First-principles data

In6Ga (P4/mmm, no. 123) by r2SCAN => volume per atom 26 Å³/atom
LiNiBeSi (F-43m, no. 216) by r2SCAN => lowest principal value of ρe-ph at 300 K from the r2SCAN functional 8.22 μΩ cm, ρ_max/ρ_min over crystal directions in r2SCAN 1.00, r2SCAN electron-phonon resistivity at 77 K in the Ziman approximation 0.69 μΩ cm, temperature coefficient of the phonon-limited resistivity at 300 K in r2SCAN 0.422 % per K, r2SCAN Drude scattering time τ at 300 K 11.5 fs, r2SCAN plasma frequency 7.20 eV
wurtzite-stannite Cu2CdGeS4 (Pmn21) by r2SCAN => modulus of elasticity in shear 30 GPa, elastic modulus 79 GPa
HfSn2O6 (Pnnm, no. 58), temperature: 300, grain: 20, mass of: Sn, mass: 178.5 by Boltzmann equation in PET-MAD, on a structure that the potential relaxed and DFT didn't, with Sn's mass set to 178.5 => mean phonon thermal conductivity for 20 nm grains at 300 K from the Boltzmann transport equation with a machine-learned interatomic potential and a modified mass for one atomic species 8.66 W/(m K)
CdTa2N4 (Fd-3m) by r2SCAN => computed E_gap 0.7 eV
PbSn3O8 (P2), (021) surface by r2SCAN+rVV10 => surface formation energy 1.6 J/m²
AuHgCd2 (I4/mmm, no. 139) by r2SCAN => signed spin polarisation of the current (majority +, minority −) 0.00 %, smallest principal plasma frequency 8.59 eV, maximum directional plasma frequency ωp,max 8.68 eV, resistivity scaling figure of merit ρ0 × λ 10.0 10⁻¹⁶ Ω m², best-axis resistivity scaling figure of merit ρ0 × λ 9.8 10⁻¹⁶ Ω m², product of bulk resistivity and mean free path along the least favourable axis 10.1 10⁻¹⁶ Ω m²
alpha-PbO2-type GeO2, carriers: electrons by a thermal average over PBEsol's bands (fitted to HSE06's) => m*_cond (electrons, HSE06 bands) 0.260 m_e
Co4Ga2O9 (P-3c1, no. 165) by HSE06 => computed E_gap 3.6 eV
RaPbF6 (Cmme, no. 67), (201) surface plane by r2SCAN => VBM depth below vacuum 8.7 eV
Mg3Ga2Sb2TeSe2 (Imm2, no. 44) by r2SCAN+rVV10 => volume per atom 29 Å³/atom
RbNbSe3 (P212121), (012) surface by r2SCAN+rVV10 (remark: perhaps lowered by a distortion) => surface formation energy 0.4 J/m²
Mg5V6O10F2 (P4/mmm, no. 123) by r2SCAN+U => mass per unit volume 4.46 g cm⁻³, formation energy ΔEcp relative to the most competing phases 67 meV per atom
Ir8ZnAl7 (Pm-3m, no. 221), spin-orbit: if heavy by the Boltzmann equation for a metal (on r2SCAN's electron-phonon coupling, with PBEsol's spin-orbit correction) => r2SCAN electron-phonon resistivity at 300 K, SOC-corrected where applicable 2.34 μΩ cm, minimum over directions of the phonon-limited resistivity ρ at 300 K (r2SCAN, with SOC correction if any) 2.34 μΩ cm, maximum-to-minimum directional resistivity ratio from r2SCAN with any spin-orbit coupling correction 1.00, electron MFP at 300 K (r²SCAN, incl. SOC correction if any) 134.4 nm, electron mean free time in the Drude model at 300 K 112.8 fs, r2SCAN square-wire resistivity ρ (w = 8 nm, T = 300 K, any SOC correction included) 37.1 μΩ cm
CsGaBr4 (Pnma, no. 62), (001) surface plane by r2SCAN => VBM depth below vacuum 7.2 eV
bcc Mo, (411) surface plane by r2SCAN => work function Φ 3.8 eV; vs experiment: Mo (Im-3m): work function = 4.3 eV (clean surface)
Si13As9 (P2/m, no. 10), (201) surface plane by r2SCAN (remark: may be polar) => surface formation energy 0.3 J/m²
Hf2Ti2N5 (Cmcm, no. 63) by r2SCAN => net spin moment 0.0 μ_B/atom
IrAsTe (P213), temperature: 300 by Boltzmann equation in r2SCAN+rVV10 => isotropically averaged lattice contribution to the thermal conductivity at 300 K (vdW-corrected r2SCAN) 21.9 W/(m K), lattice thermal conductivity along the least conductive direction at 300 K (BTE, r2SCAN) 21.89 W/(m K), κL,max/κL,min at 300 K (r2SCAN, BTE) 1.00, r2SCAN Boltzmann-equation mean phonon linewidth relative to frequency at 300 K 0.19 %, fraction of the phonon thermal conductivity carried by interband tunneling at 300 K (r2SCAN BTE) 0.44 %
LaAl2AcO6 (Fm-3m, no. 225), temperature: 300, grain: 20, mass of: Ac, mass: 144.0 by Boltzmann equation in PET-MAD, on a structure that the potential relaxed and DFT didn't, with Ac's mass set to 144 => coherence fraction κC/κL at 300 K (MLIP, BTE, one element's mass changed) 5.00 %, four-phonon scattering fraction for heat-carrying phonons at 300 K (BTE, MLIP, one element's mass changed) 9.0 %, Λ50 at 300 K (phonon BTE, MLIP, mass of one element changed) 7.8 nm, lattice thermal conductivity along the a axis at 300 K from the Boltzmann transport equation using a machine learning interatomic potential, with the mass of one element altered 10.43 W/(m K), κL along b at 300 K (BTE, MLIP, one element's mass modified) 10.43 W/(m K), lattice thermal conductivity along the c axis at 300 K (BTE, machine-learning potential) with the atomic mass of one element changed 10.43 W/(m K)
AgAlSeS (Cc) by a thermal average over PBEsol's bands (fitted to HSE06's, with spin-orbit coupling) => hole conductivity effective mass (HSE06 bands) 1.276 m_e
BaPbHf2Ge3O12 (P212121, no. 19) by r2SCAN => formation energy -2.6 eV per atom
Sr2CuAlO5 (Ima2, no. 46), wavelength: 555, thickness: 200 by r2SCAN, from the optical spectrum => intraband plasma energy ħω_p 1.61 eV
Ta2In2CS2 (R-3m, no. 166) by vdW-DF3-opt2 => formation energy ΔEcp relative to the most competing phases 4 meV per atom, N(EF) 0.34 per eV per atom